Calculated properties

Within DD-PBE0 on HSE06 geometries, W_Hf-Ga_Hf in ordered Hf0.5Zr0.5O2 (space group Pc) (polar orthorhombic phase, Hf and Zr in alternate (001) planes, charge 0, spin 1/2, about C1 symmetry, nucleus: Zr with 7 O at 2.06 to 2.27 Å, 3.39 Å from the atom with the most spin) (remark: hardly checked against measurements for such a metal; the isotropic part lacks core polarization) is found to have a ⁹¹Zr dipolar hyperfine term T (A∥ = a_iso + 2T) of -0.77 MHz.
Within HSE, Nb_Zr-Cl_O in m-O2Zr (charge +1, spin 1/2, on the O site with 3 Zr at a mean 2.09 Å, about C1 symmetry, nucleus: Zr with 7 O at 2.04 to 2.26 Å, 3.35 Å from the atom with the most spin) (remark: hardly checked against measurements for such a metal; the isotropic part lacks core polarization) is found to have a ⁹¹Zr dipolar hyperfine term T (A∥ = a_iso + 2T) of 0.59 MHz.